Simulation summary

* 4H-SiC (space group P6$_3$mc), B–F complex ($\mathrm{B_{C}}$–$\mathrm{F_{i}}$), 4H structure, charge state 0, at the carbon site coordinated by 4 silicon atoms at 1.89 Å: r2SCAN meta-GGA (remark: such values missed their lab check) average change in carbon 1s binding energy from its perfect-crystal value for 2 atoms 2.9 Å from the defect center (initial-state approximation) 0.01 eV, average change in carbon 1s binding energy from its perfect-crystal value for 2 atoms 3.0 Å from the defect center (initial-state approximation) -0.12 eV, C 1s E$_B$(defective) − E$_B$(pristine) in the initial-state picture for an atom 3.1 Å from the defect centre 0.22 eV, C 1s E$_B$(defective) − E$_B$(pristine) in the initial-state picture for an atom 3.4 Å from the defect centre -0.33 eV, average change in carbon 1s binding energy from its perfect-crystal value for 2 atoms 3.5 Å from the defect center (initial-state approximation) -0.15 eV, C 1s E$_B$(defective) − E$_B$(pristine) in the initial-state picture for an atom 4.8 Å from the defect centre 0.50 eV
* cubic diamond (C), Al–H complex ($\mathrm{Al_{C}}$–$\mathrm{H_{i}}$), defect charge of 0: r2SCAN meta-GGA (remark: such values missed their lab check) C 1s E$_B$(defective) − E$_B$(pristine) in the initial-state picture for an atom 1.4 Å from the defect centre -0.09 eV, C 1s E$_B$(defective) − E$_B$(pristine) in the initial-state picture for an atom 1.6 Å from the defect centre -1.76 eV, average change in carbon 1s binding energy from its perfect-crystal value for 2 atoms 2.1 Å from the defect center (initial-state approximation) -2.13 eV, C 1s BE(defective) − BE(pristine), initial state only, 2-atom mean for the lower-valued of 2 kinds of site at 2.3 Å from the defect centre 0.02 eV, initial-state C 1s core-level binding energy shift relative to the pristine crystal, averaged over 2 atoms at 2.3 Å from the defect center (higher value of 2 inequivalent site types at that distance) 0.24 eV, C 1s E$_B$(defective) − E$_B$(pristine) in the initial-state picture for an atom 2.5 Å from the defect centre 0.65 eV